Calculated properties

crystal  symmetry  system  theory  remark  result
gas-phase reaction CoCp(CO)(CNMe) → CoCp(CNMe) + CO  -  CNMe: methyl isocyanide  CCSD(T)//PBE0-D3(BJ)  a large T1 diagnostic  bond dissociation enthalpy at 298 K 176.0 kJ/mol
H₂ adsorbed on Mo(110) with an F precoverage of 10.7 nm⁻²  -  1.12 nm² cell  RPBE//rev-vdW-DF2  the same calculation in rev-vdW-DF2 missed its lab check on clean surfaces; an adsorbed state may be short-lived; it may split as it lands; the layer has a lower arrangement that the search missed  change in adsorption energy from the clean surface (positive if weaker) 0.07 eV
hydroxylated (1̄11) face of monoclinic-phase ZrO₂ bearing 4.5 bridging OH groups per square nanometer  -  surface Zr atom (bonded to 8 O; 1.9 Å below the adsorbate-free surface's top heavy atom) beside intact adsorbed HCOOH, coverage 0.75 per nm²  HSE06 ΔSCF on r2SCAN+rVV10 geometries  its lab check passed, but had no case like this; its calibration, in a metal, may not carry over; at best metastable, as a reacted form is lower; a bond of the surface opens; less sure for a transition metal in a compound  core-level Zr 3d5/2 binding energy (from the vacuum level of the adsorbate-free surface, calibrated to one measured line) 186.32 eV
rutile TiO2 with 1 Sc for Ti and 1 Cl for O in 8 formula units  -  lowest arrangement found, stress-free, space group Cm  r2SCAN+rVV10  not checked against measurements  mean bond length of Ti 1.932 Å; shortest bond of Ti 1.783 Å; effective coordination number of Ti 5.2; largest displacement of Ti from its ideal site 0.39 Å; mean bond length of Sc 2.117 Å; shortest bond of Sc 2.098 Å
C2H6 adsorbed on TiN(111), with a full layer of O in the places of the next N  -  coverage 1.08 per nm², intact  rev-vdW-DF2  not checked against measurements; an idealized termination  adsorption energy (negative if bound) -0.18 eV
OH-terminated amorphous Al₂O₃ (7.2 OH nm⁻²)  -  reaction O-H* + WF6 → O-WF5* + HF at a full inhibitor layer of bis(dimethylamino)dimethylsilane (bound by SiMe2(NMe2)2 + H* → SiC4H12N* + C2H7N; 1.8 per nm²), 1.11 nm² cell, gas at 10 Pa  transition-state theory on HSE06-D3(BJ)//r2SCAN+rVV10  not checked against measurements; from a constrained structure, not a true saddle; one patch of a glass that a learned potential made; the slab has a lower form; the top may be a constrained point on the way into the layer; with estimated vibrations  log10 of the rate constant of the reaction from the adsorbed state in s⁻¹ (400 °C) 8.3
TiO₂ in the rutile structure with Ge occupying 4 of the Ti sites in 8 formula units  -  one quasi-random cell, stress-free, space group Cm  DFT-PBEsol  not checked against measurements  calculated band gap 1.5 eV
AlN  P63mc  Sc on Al's site at the I2 stacking fault on (0001), charge 0  DFT (r2SCAN)  -  Bader charge of Sc (on the site nearest the fault plane) 1.87 e; distance from Sc to its nearest atom (on the site nearest the fault plane) 2.041 Å; Bader charge of Sc (far from the fault) 1.88 e; distance from Sc to its nearest atom (far from the fault) 2.04 Å; relaxation volume (far from the fault) 7.1 Å³
MoP  P-6m2  free-standing 4.93 nm thick (0001) film, 31 atomic layers, both faces Mo-terminated, 300 K, current along [11-20]  RPBE on rescaled r2SCAN geometries  not checked against measurements  ballistic conductance per width (Fermi level shifted by -0.2 eV) 37.0 G₀/nm; ballistic conductance per width (Fermi level shifted by -0.1 eV) 37.7 G₀/nm; ballistic conductance per width (Fermi level shifted by +0.1 eV) 35.6 G₀/nm; ballistic conductance per width (Fermi level shifted by +0.2 eV) 35.2 G₀/nm
reaction of the silicon oxynitride model cluster Si(NH₂)(OH)₂-OSiH₃ with H₃PO₄ in water to break the Si–O bond  -  3 further explicit waters, etchant at 1 mol/L, associative path  PBE0-D3(BJ)/SMD//B3LYP-D4  this method missed its lab check; the change with temperature is unreliable; probably overstates the barrier, as another protonated group would leave first  log10 of the Eyring rate per bond in s⁻¹ (80 °C, 1 mol/L of etchant) 2.8; log10 of the Eyring rate per bond in s⁻¹ (160 °C, 1 mol/L of etchant) 4.7
the gas-phase dissociation ZnCl(OCH2CF3)⁻ → Zn(OCH2CF3) + Cl⁻  -  -  ωB97M-V//ωB97X-D3(BJ)  not checked against measurements  dissociation energy at 0 K 1.99 eV
clean GaAs(001)-c(4×4)β  -  reaction PH2C(CH3)3(g) → PHC(CH3)3* + H* (dissociative adsorption) at the two atoms of one dimer (bare As and bare As), the dimer is the middle one of its block, 1.28 nm² cell  HSE06-D3(BJ)//r2SCAN+rVV10  r2SCAN+rVV10 missed its lab check on barriers  activation barrier (from the adsorbed state) 2.06 eV; transition-state energy (relative to the separated reactants) 1.38 eV; overall barrier (largest rise from any state to a later one) 2.06 eV